formula & space group & case & theory & remark & result \\
\hline
Sn1 Te4 Zr1 & Imma, No. 74 & - & GGA-PBEsol & - & bulk modulus B$_0$ 28 GPa \\
Mo1 Ni3 Pt3 & P6$_3$/m, No. 176 & - & GGA-PBEsol & - & D(E) averaged from about 0.4 eV below to about 0.4 eV above E$_F$ 0.998 states/eV per atom \\
W2SnTeS3Se2 & - & sheet & r2SCAN+rVV10 & doubtful & D(E) averaged from about 0.4 eV below to about 0.4 eV above E$_F$ 0.246 states/eV per atom \\
Hf1 Pt1 Se6 Sn1 & Cm, No. 8 & nanosheet, thickness of 2 layers & rVV10 & doubtful & ionization energy 5.71 eV \\
C38-type MnAlGe & - & - & PBEsol+DMFT & - & maximum dynamically screened moment of a d shell in the paramagnetic state 1.790 μB; largest unscreened (instantaneous) d-shell local moment 2.479 μB \\
Co1 Ir8 Rh2 & C2/m, No. 12 & (001) face, film thickness 11.6 Å & r²SCAN & - & calculated bandgap energy 0.00 eV \\
Ag2 Sn1 Zn2 & P4/mbm, No. 127 & (100) face, film thickness 7.8 Å & GGA-PBEsol & - & calculated bandgap energy 0.00 eV \\
Mg3 Ni1 O4 & Cmmm, No. 65 & - & HSE & - & Debye temperature from elastic wave velocities 843.1 K \\
CuMoO$_4$-III & - & Ti$_\text{Cu}$, 1/4 substitution & optPBE-vdW & not the ground state; doubtful: the moment doesn't fit the electron count, so bands are partly filled on this k-mesh & cell spin magnetic moment 0.524 μB; maximum local spin moment 0.259 μB \\
Ba1 La1 N1 O1 & Pmc2$_1$, No. 26 & neutral N$_\text{i}$, supercell of 32 atoms & GGA-PBEsol & - & cell spin magnetic moment 1 μB; maximum local spin moment 0.164 μB \\
Ga1 Ru2 V1 & Fm$\bar{3}$m, No. 225 & - & optB88-vdW & - & D(E) averaged from about 0.2 eV below to about 0.2 eV above E$_F$ 0.184 states/eV per atom; average electron speed at the Fermi level 3.906 10⁵ m/s \\
Cd1 O1 & I4/mcm, No. 140 & (101) face, film thickness 8.0 Å & HSE & - & mean nearest-neighbor separation 2.113 Å; height difference between the highest and lowest nuclei in the film 6.511 Å; minimum nearest-neighbour distance 2.006 Å \\
Pd2AuSi4 & R-3m & neutral Pd-on-Si antisite (6-fold site), 28-atom cell, from the pure elements & r²SCAN & - & defect formation energy -0.26 eV \\
Ge3 Ir1 La2 & P6/mmm, No. 191 & - & rev-vdW-DF2 & - & D(E) averaged from about 0.4 eV below to about 0.4 eV above E$_F$ 0.437 states/eV per atom \\
Al8 Fe5 & I$\bar{4}$3m, No. 217 & In$_\text{Al}$ (11-fold site), 1/16 substitution & r2SCAN+rVV10 & - & D(E) averaged from about 0.4 eV below to about 0.4 eV above E$_F$ 0.376 states/eV per atom; degree of spin polarisation around E$_F$ -36.79 %; cell spin magnetic moment 16.62 μB; maximum local spin moment 2.326 μB \\
Sc6Al2CO & Fm-3m & neutral Al interstitial, 30-atom cell, from the pure elements & MACE-MPA-0 (machine-learned potential) & - & defect formation energy 2.79 eV \\
Ca2 Ga1 In1 N2 & P4mm, No. 99 & Yb$_\text{Ca}$ (site 1 of 2), 1/8 substitution & r²SCAN & doubtful: a missing or small moment may come from starting with too little spin, or none & D(E) averaged from about 0.4 eV below to about 0.4 eV above E$_F$ 0.597 states/eV per atom \\
PbZrSe3 & Pnma & - & sX-LDA & - & calculated bandgap energy 1.27 eV \\
Ag2 Si1 Te3 & P2$_1$/c, No. 14 & - & r²SCAN & - & heat of formation -0.10 eV per atom \\
Mg1 Pt2 Sc2 & P4/mbm, No. 127 & neutral Vac$_\text{Pt}$, supercell of 30 atoms & r²SCAN & - & avg. 1NN radial relaxation around the defect (+ outward, − inward) 0.025 Å; maximum host-atom displacement 0.126 Å \\
Ga2 Ir1 La5 & Pbam, No. 55 & (100) face, film thickness 15.8 Å & HSE & doubtful: it includes the strain energy of another functional's geometry & surface energy σ 0.72 J/m² \\
Co3 Fe1 Ga2 & P4/mmm, No. 123 & - & GGA-PBEsol & - & net magnetization 0.86 μB/atom \\
Co1 Cu3 Pt2 Ti2 & Pm, No. 6 & - & r²SCAN & doubtful: the average over energy may be far from the value at the Fermi level itself, and can even change the other way & D(E) averaged from about 0.4 eV below to about 0.4 eV above E$_F$ 0.578 states/eV per atom \\
Pd9 Sn2 V1 & P4/mmm, No. 123 & In$_\text{Sn}$, 1/4 substitution & r²SCAN & doubtful & cell spin magnetic moment 2.424 μB \\
Br3 Sc1 & R$\bar{3}$, No. 148 & - & HSE06+D3 & - & V/N 31.9 Å³/atom \\
Co3 Pt1 Zn5 & Imm2, No. 44 & - & r²SCAN & - & D(E) averaged from about 0.4 eV below to about 0.4 eV above E$_F$ 0.610 states/eV per atom; degree of spin polarisation around E$_F$ -45.39 %; maximum local spin moment 1.503 μB \\
Al4 Mg1 Y1 & P$\bar{3}$m1, No. 164 & (10$\bar{1}$0) face, film thickness 4.8 Å & HSE & - & calculated bandgap energy 0.00 eV \\
Ir1 Rh1 Ti4 & P4/mmm, No. 123 & (101) face, film thickness 8.7 Å & LDA & - & D(E) averaged from about 0.2 eV below to about 0.2 eV above E$_F$ 0.903 states/eV per atom \\
Hg1 Se1 Te1 Zn1 & Pmn2$_1$, No. 31 & - & WC & - & D(E) averaged from about 0.2 eV below to about 0.2 eV above E$_F$ 0.021 states/eV per atom \\
C1 N4 Nb2 Zr3 & Cm, No. 8 & W$_\text{Nb}$ (next to 3 C and 3 N), 1/6 substitution & GGA-PBEsol & doubtful: the cell isn't fully relaxed & energy of substitution 1.73 eV \\
B2 YAl & - & neutral Vac$_\text{Al}$, supercell of 32 atoms & GGA-PBEsol & - & D(E) averaged from about 0.4 eV below to about 0.4 eV above E$_F$ 0.492 states/eV per atom \\
C3 Si1 Ta2 W2 & C2/m, No. 12 & (010) face, film thickness 6.1 Å & HSE12s & - & calculated bandgap energy 0.00 eV \\